{"compound": "WMoS2Se2", "space_group": "Cm", "system": "+1.6% uniaxial strain along [010]", "method": "PBE+D3(BJ)", "static ε_r": 13}
{"compound": "W4SeS7", "space_group": "R3m", "system": "+1% biaxial strain in the (0001) plane, other dimensions held", "method": "SevenNet-l3i5+D3(BJ) (machine-learned potential)", "elastic strain energy [meV/atom]": 3.015, "mean in-plane stress σ_∥ (positive = tensile) [GPa]": 2.680}
{"compound": "Nb2Co3Ag", "space_group": "R-3m", "method": "MACE-MPA-0 (machine-learned potential)", "C44 [GPa]": 49.09, "polycrystalline Poisson's ratio ν (Hill average)": 0.365, "polycrystalline longitudinal sound velocity [km/s]": 5.236, "transverse acoustic velocity v_T in polycrystalline form [km/s]": 2.415, "θ_D from the mean sound velocity [K]": 335.5}
{"compound": "ZrNbTi2Ge2Si6", "space_group": "C2", "method": "PET-OMat-S (machine-learned potential)", "VRH shear modulus G [GPa]": 96.41, "modulus of elasticity (Hill average) [GPa]": 232.7, "polycrystalline Poisson's ratio ν (Hill average)": 0.207, "polycrystalline longitudinal sound velocity [km/s]": 7.004, "transverse acoustic velocity v_T in polycrystalline form [km/s]": 4.258, "θ_D from the mean sound velocity [K]": 562.4}